Q: What does PBEsol give for AgNaSe in #129?
A: The lowest optical phonon at the zone centre (negative if imaginary) is 43.20 cm⁻¹.

Task: estimate the PET-OMat-S (machine-learned potential) result for Ge4SeS3 in #221.
Answer: lowest optical phonon at the zone centre (negative if imaginary) -134.9 cm⁻¹